DFT results

* AlSbGa2Se4Te2 [R3m, no. 160], (1,1) superlattice: HSE06+D3 theoretical density 5.347 g/cc, mean distance to the closest neighbouring atom 2.568 Å, a 3.912 Å, unit-cell edge length c 60.41 Å, average bond length from Al to its 6 closest atoms 2.679 Å, average bond length from Sb to its 6 closest atoms 2.895 Å
* AlGaSnBi2 intermetallic [P4/nmm, no. 129], (1,1) superlattice: PBEsol theoretical density 8.209 g/cc, mean distance to the closest neighbouring atom 2.992 Å, a 3.884 Å, unit-cell edge length c 16.99 Å, average bond length from Ga to its 4 closest atoms 2.746 Å, average bond length from Al to its 4 closest atoms 2.746 Å
* Ta4CoNi intermetallic [Cmme, no. 67], (1,1) superlattice: r2SCAN theoretical density 15.11 g/cc, mean distance to the closest neighbouring atom 2.550 Å, a 4.905 Å, unit-cell parameter b 8.701 Å, unit-cell edge length c 8.668 Å, average bond length from Ni to its 10 closest atoms 2.593 Å
* AgCuCdSnSe2S2 [P-4], 2 + 2 superlattice: r2SCAN theoretical density 5.302 g/cc, mean distance to the closest neighbouring atom 2.435 Å, a 5.723 Å, unit-cell edge length c 11.94 Å, average bond length from Se to its 4 closest atoms 2.572 Å, average bond length from S to its 4 closest atoms 2.468 Å